When the (112̄0) face of Pb₂STe (space group R3̄m) (4.4 Å film) is calculated with WC (remark: doubtful: it includes the strain energy of another functional's geometry), the surface energy γ is 0.27 J/m2.